{"compound": "monoclinic ordered Li2CdSi0.5Ge0.5O4", "space_group": "Pm", "method": "DFT-PBEsol", "V/N [Å^3/atom]": 11.3}
{"compound": "trigonal ordered GaP0.5As0.5", "space_group": "P3m1", "method": "DFT (LDA)", "computed bandgap energy [eV]": 0.84, "experiment": "GaP0.5As0.5 (alloy, F-43m): band gap = 2.05 eV"}
{"compound": "Ru3Co2Al5", "space_group": "P2/m", "method": "revPBE", "remark": "doubtful: it includes the strain energy of another functional's geometry", "formation energy [eV/atom]": -0.61}
{"compound": "zinc-blende GaN", "space_group": "F-43m", "system": "+1.6% biaxial strain in the (001) plane", "method": "DFT-PBEsol", "mass density [g/cm^3]": 6.033, "average nearest-neighbour interatomic distance [Å]": 1.957, "shortest Ga–X distance (X in the first shell) [Å]": 1.957, "d_max from Ga to its first coordination shell [Å]": 1.957, "strain perpendicular to the (001) plane [%]": -1.777, "experiment": "unstrained GaN (zincblende, F-43m): density = 6.08 g/cm³"}